{"compound": "ferroelectric orthorhombic hafnia", "system": "F substitutional on O (FO), site 4a, local environment Hf: 3, O: 1, mean bond length at the site 2.21 Å", "method": "r2SCAN with HSE06 band edges + a polaron self-interaction correction", "remark": "a charge may not be stable; the host's gap may be too narrow; the carriers probably lie mostly on the host's atoms; this method missed its lab check", "transition level ε(1+/0) measured from the VBM [eV]": 5.41, "transition level ε(1+/0) measured down from the CBM [eV]": 0.67, "transition level ε(0/1−) measured from the VBM [eV]": 5.45, "transition level ε(0/1−) measured down from the CBM [eV]": 0.63}
{"compound": "4H-silicon carbide", "space_group": "P63mc, No. 186", "system": "Zn substitutional on Si (ZnSi), at the 2b Wyckoff position with 4 C nearest neighbours, average distance 1.89 Å", "method": "DD-RSH-CAM", "remark": "a charge may not be stable", "transition level ε(1+/0) measured from the VBM [eV]": 0.44, "transition level ε(1+/0) measured down from the CBM [eV]": 2.90, "transition level ε(0/1−) measured from the VBM [eV]": 0.92, "transition level ε(0/1−) measured down from the CBM [eV]": 2.42, "transition level ε(1−/2−) measured from the VBM [eV]": 1.40, "transition level ε(1−/2−) measured down from the CBM [eV]": 1.93}